Computed values

Q: What does AM05 give for a Ta atom occupying a Zr lattice site (Ta_Zr) (16-fold site) in Al2CuZr in C2/m (sublattice concentration 1/9) (remark: doubtful: it includes the strain energy of another functional's geometry)?
A: The substitution energy E_sub is 0.85 eV.

Q: What does PET-OMat-S (machine-learned potential) give for a Mn atom occupying a B lattice site (Mn_B) in wurtzite boron monophosphide (sublattice concentration 1/36)?
A: The substitution energy E_sub is 3.00 eV.

Q: What does PET-MAD-S 1.6 (machine-learned potential) give for a vanadium atom occupying a Hf lattice site in C5HfNb3W in R3m (sublattice concentration 1/4) (remark: doubtful: the cells may differ in a second way, such as a distortion that only some of them made, so their differences needn't come from the stated change)?
A: The substitution energy E_sub is 1.56 eV.

Q: What does DFT (PBEsol) give for a Mg atom occupying an Al lattice site (Mg_Al) in Al2C3Ti5 MAX phase (sublattice concentration 1/8)?
A: The substitution energy E_sub is 1.16 eV.

Task: estimate the rev-vdW-DF2 result for Ge substituting for Si in TaNiSi in R-3m (1 in 8) (remark: doubtful: it includes the strain energy of another functional's geometry).
Answer: substitution energy E_sub 0.52 eV

Task: estimate the MACE-MPA-0 (machine-learned potential) result for N substituting for O (site 1 of 3) in ScAg3As2O8 in C2/m (1 in 16).
Answer: substitution energy E_sub 4.12 eV

Q: What does DFT (r2SCAN) give for P substituting for C in MgTi2C in R3m (1 in 7)?
A: The substitution energy E_sub is 0.50 eV.

Task: estimate the DFT (PBEsol) result for Sn substituting for Hf (next to 1 C and 4 N) in Hf8C3N4 in C2/m (1 in 16).
Answer: substitution energy E_sub 5.08 eV

Q: What does DFT (PBEsol) give for a Sn atom occupying a Ge lattice site (Sn_Ge) in GeNiZr4 in I422 (sublattice concentration 1/4)?
A: The substitution energy E_sub is 1.18 eV.

Task: estimate the DFT (PBEsol) result for a Ga atom occupying an Al lattice site (Ga_Al) (7-fold site) in Al3Cu2Sr in Cmcm (sublattice concentration 1/12).
Answer: substitution energy E_sub -0.12 eV

Q: What does DFT (r2SCAN) give for a Mo atom occupying a Sn lattice site (Mo_Sn) in chalcopyrite zinc tin diarsenide (sublattice concentration 1/8)?
A: The substitution energy E_sub is 1.58 eV.

Q: What does DFT (r2SCAN) give for a Hf atom occupying a Ta lattice site (Hf_Ta) (next to 8 Ta) in MoTa7 in C2/m (sublattice concentration 1/28)?
A: The substitution energy E_sub is 0.47 eV.

Q: What does mBEEF give for a Bi atom occupying a Se lattice site (Bi_Se) (site 2 of 2) in CdSeTeZn in I212121 (sublattice concentration 1/8) (remark: doubtful: it includes the strain energy of another functional's geometry)?
A: The substitution energy E_sub is 2.20 eV.

Task: estimate the DFT (r2SCAN) result for a Ti atom occupying a Ru lattice site (Ti_Ru) in Al3Ru2 in I4/mmm (sublattice concentration 1/10).
Answer: substitution energy E_sub 1.08 eV

Q: What does MS0 give for a Ni atom occupying an Al lattice site (Ni_Al) (site 2 of 3) in Al6Ga2Sr in P4/mmm (sublattice concentration 1/24) (remark: doubtful: it includes the strain energy of another functional's geometry)?
A: The substitution energy E_sub is -0.55 eV.

Q: What does PET-OMat-S (machine-learned potential) give for a K atom occupying a Sr lattice site (K_Sr) (10-fold site) in AlFO4Sr3 in I4/mcm (sublattice concentration 1/12)?
A: The substitution energy E_sub is 3.01 eV.